Computed values

When undoped SiO2 (amorphous, fused silica) is measured, the band gap is 9.0 eV (298 K). According to HSE06, the point defect $\mathrm{Pt_{Si}}$ in tetragonal SiO$_2$ (I$\bar{4}$2d) (substituted fraction x = 1/16) (remark: doubtful) has a computed max. energy gap near E$_F$ of 2.233 eV.

According to HSE06, a neutral Sc vacancy (site 2 of 4) in Sc4In3AlN8 (R3m) (48-atom cell) has a computed max. energy gap near E$_F$ of 2.124 eV, a computed energy of the lowest unoccupied state relative to the highest occupied state of 0.000 eV, a total magnetic moment per cell of 3 μ_B and a largest on-site spin moment of 0.534 μ_B.